Calculations on ordered ZnS0.4Se0.2Te0.4 (C222_1) with DFT (PBE) yield a hole conductivity effective mass (directional harmonic mean) of 0.252 m₀ and a ΔE vs. Imm2 order of -1.178 meV atom⁻¹.
Calculations on α-SnCN2H5I3 (Amm2) (uniaxially strained by +3% along [010], zero transverse strain) with DFT (r2SCAN) yield a hole conductivity effective mass (directional harmonic mean) of 0.122 m₀, an E(ε) − E(0) of -0.026 meV atom⁻¹ and a uniaxial stress (tension positive) of 0.089 GPa.
Calculations on In2AlPAs2 (Cm) with PBE+D3(BJ) yield a hole conductivity effective mass (directional harmonic mean) of 0.125 m₀.
With rSCAN, we obtain for ordered GeS0.25Se0.75 (Pm) (+1.2% biaxial strain parallel to (001)) a hole conductivity effective mass (directional harmonic mean) of 0.495 m₀.
Calculations on ZrSiO4 (Cmmm) (at 6 GPa) with SCAN yield a hole conductivity effective mass (directional harmonic mean) of 1.682 m₀.
With GLLB-SC, we obtain for half-Heusler TaFeSb (-1% biaxial strain parallel to (001)) a hole conductivity effective mass (directional harmonic mean) of 0.963 m₀.
Calculations on ordered Ga0.75Al0.25N (P3m1) (+1% biaxial strain parallel to (10-10)) with r2SCAN+rVV10 yield a hole conductivity effective mass (directional harmonic mean) of 0.536 m₀, an E(ε) − E(0) of 2.843 meV atom⁻¹ and an avg. in-plane stress (+ = tension) of 4.068 GPa.
With LAK, we obtain for Ag3 Se2 Tl1 (C2/m) (-2.4% equibiaxial strain in (001), other strain components zero) (remark: doubtful) a hole conductivity effective mass (directional harmonic mean) of 0.422 m₀.